Computed values

formula	symmetry	system	measured	theory	remark	result
(11-20)-oriented wurtzite indium arsenide surface	P6_3mc	film thickness 6.4 Å	-	LDA	-	mean NN distance 2.593 Å; geometric slab thickness excluding atomic radii 4.718 Å; shortest interatomic distance d_min 2.572 Å
NbRu2Al	Fm-3m	neutral missing Nb atom, 32-atom cell, chemical potentials of the pure elements	-	r2SCAN	-	ΔE_f 5.13 eV
HfW3O8	P1	-	-	revTPSS	doubtful: it includes the strain energy of another functional's geometry	formation energy from the elements -1.97 eV/atom
(111)-oriented face-centered cubic aluminum surface	-	film thickness 7.0 Å	work function = 4.3 eV (single crystal, (111) face)	WC	-	work function φ 3.93 eV
zirconium trialuminide	C2/m	Ti-on-Zr substitution, sublattice concentration 1/8	-	r2SCAN	-	substitution energy 0.47 eV
(010)-oriented ZrTa4C5 surface	Immm	film thickness 4.5 Å	Ta0.8Zr0.2C (alloy): work function = 4.01 eV (polycrystal, 1800 K, effective work function for A = 120 A/cm2/K2, vacuum hot-pressed, thermionic emission)	PBE	-	work function φ 3.16 eV
InGaAl2O6	Cm	neutral Al vacancy (4-fold site), 30-atom cell	-	PBEsol	-	avg. 1NN radial relaxation around the defect (+ outward, − inward) 0.288 Å; largest atomic shift in the host crystal 0.586 Å
(010)-oriented CdZn2O3 surface	Imm2	film thickness 20.4 Å	-	revPBE	-	IP 5.92 eV
Mo2Te3S	Cm	2D form, 3 monolayers	-	r2SCAN+rVV10	doubtful	EA 3.76 eV
3R-NbSe2	R3m	sheet, 2 layers	-	LDA	-	cleavage energy E_cl 0.32 J m-2
bixbyite indium(III) oxide	Ia-3	Cd-on-In substitution (site 2 of 2), sublattice concentration 1/16	undoped In2O3 (Ia-3): band gap = 2.6 eV (298 K, indirect)	MS2	-	calculated maximum gap around the Fermi energy 0.945 eV; calculated HOMO-LUMO gap 0.000 eV
(100)-oriented MnP-type chromium phosphide surface	Pnma	film thickness 10.6 Å	-	r2SCAN	doubtful: it includes the strain energy of another functional's geometry	surface energy 2.72 J m-2